Simulation summary

- Ti3Zn2Ga in Cmmm: MACE-MPA-0 (machine-learned potential) volume 15.6 Å³ per atom
- Ni3Si in Pm-3m: LAK density of states within about 0.4 eV of the Fermi level 0.643 states/eV per atom
- Ba2TiSnO6 in Fm-3m, No. 225, phosphorus substituting for oxygen, 1-in-24 replacement: PBEsol (remark: doubtful: the run may have ended in a false, metastable or unconverged electronic or spin state) calculated gap between filled and empty levels 0.000 eV
- CdZn2S2Se (11-20) surface in R3m, No. 160, 5.9 Å thick film: PBEsol surface energy 0.37 J/m²
- BaSbO3 in R-3, No. 148: PBEsol formation energy -2.16 eV per atom
- Mg2Zn3S4Se in Cm, (010) surface, 7.8 Å film: PBEsol electron affinity 3.48 eV
- PbCdZn2Se4 (100) surface in I-4, No. 82, 9.2 Å thick film: HSE06 ionization energy 6.09 eV
- Lu2AlGaC2 in Pm, No. 6: SG4 volume 14.8 Å³ per atom